Computed values

Ti4V3Mn5 (space group Amm2, orthorhombic) by Meep, on r2SCAN → wire-grid extinction ratio at 193 nm 10.7 dB, wire-grid transmittance at 193 nm 28 %
La6Ga11NbO28 (space group C2) by Meep, on r2SCAN with the gap of HSE06 → wire-grid extinction ratio at 193 nm 10.8 dB, wire-grid transmittance at 193 nm 52 %
Ag5GaSn (space group C2/c, monoclinic) by Meep, on r2SCAN → wire-grid extinction ratio at 193 nm 7.2 dB, wire-grid transmittance at 193 nm 20 %
Ti5Ir (space group Cmmm, orthorhombic) by Meep, on r2SCAN → wire-grid extinction ratio at 193 nm 14.5 dB, wire-grid transmittance at 193 nm 29 %
half-Heusler NbFeSb by Meep, on r2SCAN+rVV10 with the gap of HSE06 → wire-grid extinction ratio at 193 nm 24.0 dB, wire-grid transmittance at 193 nm 35 %
Ba3Ti3O8 (space group Cmcm), gap: HSE06, wavelength: 193, period: 100, width: 30, height: 150 by Meep, on r2SCAN → wire-grid extinction ratio at 193 nm 24.3 dB, wire-grid transmittance at 193 nm 34 %
SrRh2Sn2 (space group P4/nmm, tetragonal) by Meep, on r2SCAN+rVV10 → wire-grid extinction ratio at 193 nm 21.0 dB, wire-grid transmittance at 193 nm 27 %
UIr2Ge2 (space group P4/nmm) by Meep, on r2SCAN → wire-grid extinction ratio at 193 nm 27.9 dB, wire-grid transmittance at 193 nm 28 %
NiFe2Ti3(PO4)6 (space group R3) by Meep, on r2SCAN+U with the gap of HSE06 → wire-grid extinction ratio at 193 nm 9.9 dB, wire-grid transmittance at 193 nm 47 %
Th4Co3Sb8 (space group P-42m, tetragonal), gap: HSE06, wavelength: 193, period: 100, width: 30, height: 150 by Meep, on r2SCAN+rVV10 → wire-grid extinction ratio at 193 nm 19.8 dB, wire-grid transmittance at 193 nm 30 %
chalcopyrite MgSiP2 (space group I-42d), gap: HSE06, wavelength: 193, period: 100, width: 30, height: 150 by an index that was given by hand (remark: with an index that was given by hand) → wire-grid extinction ratio at 193 nm 22.3 dB, wire-grid transmittance at 193 nm 40 %, film's refractive index n at 193 nm 1.76, film's extinction coefficient k at 193 nm 3.09
ZnGeBiAs (space group I212121, orthorhombic) by Meep, on r2SCAN+rVV10 → wire-grid extinction ratio at 193 nm 13.6 dB, wire-grid transmittance at 193 nm 30 %
AlGeTe3 (space group P-31m, trigonal) by Meep, on r2SCAN with the gap of HSE06 → wire-grid extinction ratio at 193 nm 21.8 dB, wire-grid transmittance at 193 nm 34 %
In6ReO12 (space group R-3, rhombohedral) by Meep, on r2SCAN with the gap of HSE06 → wire-grid extinction ratio at 193 nm 13.7 dB, wire-grid transmittance at 193 nm 43 %
CaCo3V4O12 (space group Im-3, cubic), gap: HSE06, wavelength: 193, period: 100, width: 30, height: 150 by an index that was given by hand (remark: with an index that was given by hand) → wire-grid extinction ratio at 193 nm 22.5 dB, wire-grid transmittance at 193 nm 28 %, film's refractive index n at 193 nm 1.74, film's extinction coefficient k at 193 nm 1.33
Zr2Co6C (space group Fm-3m, cubic) by Meep, on r2SCAN → wire-grid extinction ratio at 193 nm 17.2 dB, wire-grid transmittance at 193 nm 32 %
face-centered cubic Co, gap: HSE06, wavelength: 193, period: 100, width: 30, height: 150 by an index that was given by hand (remark: with an index that was given by hand) → wire-grid extinction ratio at 193 nm 18.0 dB, wire-grid transmittance at 193 nm 27 %, film's refractive index n at 193 nm 1.57, film's extinction coefficient k at 193 nm 1.30
Sr4Tl2N (space group I41/amd, tetragonal) by Meep, on r2SCAN → wire-grid extinction ratio at 193 nm 2.8 dB, wire-grid transmittance at 193 nm 16 %
MgCuSn (space group F-43m) by Meep, on r2SCAN → wire-grid extinction ratio at 193 nm 6.7 dB, wire-grid transmittance at 193 nm 25 %
Ba2CoWO6 (space group Fm-3m) by Meep, on r2SCAN with the gap of HSE06 → wire-grid extinction ratio at 193 nm 28.3 dB, wire-grid transmittance at 193 nm 29 %
Mg3Rh3Sn (space group R3m, rhombohedral) by Meep, on r2SCAN → wire-grid extinction ratio at 193 nm 14.0 dB, wire-grid transmittance at 193 nm 25 %
TcNi7 (space group Fm-3m, cubic) by Meep, on r2SCAN → wire-grid extinction ratio at 193 nm 13.4 dB, wire-grid transmittance at 193 nm 25 %
Ca5Bi3 (space group P63/mcm, hexagonal) by Meep, on r2SCAN → wire-grid extinction ratio at 193 nm 9.1 dB, wire-grid transmittance at 193 nm 24 %
V12AuGa3 (space group Pmmm, orthorhombic) by Meep, on r2SCAN → wire-grid extinction ratio at 193 nm 18.2 dB, wire-grid transmittance at 193 nm 29 %
V2CAs MAX phase by Meep, on r2SCAN → wire-grid extinction ratio at 193 nm 22.2 dB, wire-grid transmittance at 193 nm 31 %
Tm3Cu4Si4 (space group Immm, orthorhombic) by Meep, on r2SCAN → wire-grid extinction ratio at 193 nm 19.3 dB, wire-grid transmittance at 193 nm 29 %
Sr2Ga2TaSbO10 (space group P-1) by Meep, on r2SCAN with the gap of HSE06 → wire-grid extinction ratio at 193 nm 13.1 dB, wire-grid transmittance at 193 nm 42 %
MgNi4O5(O2)2 (space group P2/c, monoclinic) by Meep, on r2SCAN+U with the gap of HSE06 → wire-grid extinction ratio at 193 nm 7.3 dB, wire-grid transmittance at 193 nm 31 %
Ti4GaSn (space group P-6m2, hexagonal), gap: HSE06, wavelength: 193, period: 100, width: 30, height: 150 by an index that was given by hand (remark: with an index that was given by hand) → wire-grid extinction ratio at 193 nm 9.2 dB, wire-grid transmittance at 193 nm 24 %, film's refractive index n at 193 nm 0.93, film's extinction coefficient k at 193 nm 1.78
ScPt2In2 (space group Pmmn) by Meep, on r2SCAN+rVV10 → wire-grid extinction ratio at 193 nm 18.5 dB, wire-grid transmittance at 193 nm 29 %
Ba2V3O8(OH) (space group P21/m, monoclinic) by Meep, on r2SCAN+U with the gap of HSE06 → wire-grid extinction ratio at 193 nm 23.6 dB, wire-grid transmittance at 193 nm 33 %
Ga2Si (space group I41/amd) by Meep, on r2SCAN → wire-grid extinction ratio at 193 nm 2.6 dB, wire-grid transmittance at 193 nm 20 %